Calculated properties

HISS predicts that CoRhFeGa (space group Pmmm, orthorhombic) has a DOS within ~0.4 eV of E_F of 0.200 states/eV per atom, a spin polarization near E_F of 14.27 %, a largest local spin magnetic moment μ_spin of 3.475 μ_B and an energy of mixing ΔE_mix (reference states: Co2FeGa and Rh2FeGa, both in space group P4/mmm) of -45.31 meV/atom.

r2SCAN+SOC predicts that Au2SiSe3 (space group Imm2, orthorhombic) has an average volume per atom of 24.3 Å³ per atom.

PBEsol gives TiNiGe (space group Pnma, orthorhombic) (-1% axial strain in the [010] direction) a strain energy of 0.781 meV/atom and a uniaxial stress (+ tensile, − compressive) of -1.782 GPa.

r²SCAN predicts that GeSi4 (space group Imma, orthorhombic) has an isotropic shear modulus μ (Hill approximation) of 66.67 GPa, a Young's modulus (Voigt–Reuss–Hill average) of 161.2 GPa, a polycrystalline Poisson's ratio ν (Hill average) of 0.209, a calculated Vickers hardness (empirical relation) of 10.07 GPa and a polycrystalline longitudinal sound velocity of 7.797 km s⁻¹. In the lab, Si0.8Ge0.2 (alloy, Fd-3m) shows a Young's modulus of 141 GPa (polycrystal, n-type, spark plasma sintered, nanoindentation), a Poisson's ratio of 0.235 (polycrystal, n-type, ball milled and hot pressed) and a nanoindentation hardness of 13.7 GPa (polycrystal, n-type, spark plasma sintered).

optB88-vdW predicts that CdHgS2 (space group P-4m2, tetragonal) (at 2 gigapascals) has an average volume per atom of 25.6 Å³ per atom.

PBEsol gives Rb2Zn2H4ClF (space group I4/mmm) a formation enthalpy of -0.61 eV atom⁻¹.

HSE06 gives Mg2PbHg3Se3Te3 (space group Cm, monoclinic) a mean bond length between the Pb site and its 4 nearest neighbours of 3.019 Å.

MACE-MPA-0 (machine-learned potential) gives Au2ZnGeTe4 (space group I-42m) an isotropic shear modulus μ (Hill approximation) of 8.57 GPa, a Young's modulus (Voigt–Reuss–Hill average) of 24.02 GPa, a C11 of 46.93 GPa, a C12 of 38.18 GPa, a C13 of 36.12 GPa and a C33 of 48.80 GPa.

PBEsol+DMFT predicts that VC (space group Cmcm, orthorhombic) has a long-time d-shell moment in the paramagnet (maximum over sites) of 0.078 μ_B, a largest unscreened (instantaneous) d-shell local moment of 1.748 μ_B and an effective mass enhancement of 1.169.

r²SCAN predicts that CsNaSn2Cl6 (space group R3, rhombohedral) (remark: doubtful: two programs disagree under PBEsol) has a c lattice constant of 18.86 Å.

r2SCAN+D3(BJ)-ATM predicts that Na2ScPS4 (space group P2/m, monoclinic) has a lowest zone-center optical phonon frequency (negative if imaginary) of -217.6 cm-1, an average high-frequency dielectric constant of 8.259 and a direction-averaged n(0) of 2.874.

PET-MAD-S 1.6 (machine-learned potential) predicts that Mg2NaInSe4 (space group Cm, monoclinic) has a bulk modulus of 36 GPa.

r2SCAN+SOC gives Rb2PdF5 (space group P4/mmm, tetragonal) ((100) biaxial strain, ε = -2.4%) a DOS within ~0.2 eV of E_F of 0.061 states/eV per atom, a strain energy of 6.417 meV/atom and a mean in-plane stress σ_∥ (positive = tensile) of -2.345 GPa.

EAM (force field) gives TaPt (space group Cmcm, orthorhombic) ((010) biaxial strain, ε = -1.5%) (remark: without LO-TO splitting) an ω_max(Γ) of 146 cm-1.

SevenNet-0 (machine-learned potential) gives Ba2AgCuAs2 (space group P-6m2, hexagonal) a C44 of 17.72 GPa, a polycrystalline Poisson's ratio ν (Hill average) of 0.319, a polycrystalline longitudinal sound velocity of 3.334 km s⁻¹, an aggregate shear-wave velocity V_S of 1.720 km s⁻¹ and a Debye temperature derived from elastic moduli of 190.3 K.

r²SCAN predicts that Cs2KIrO6 (space group Fm-3m, cubic) (remark: without LO-TO splitting) has an ω_max(Γ) of 775 cm-1.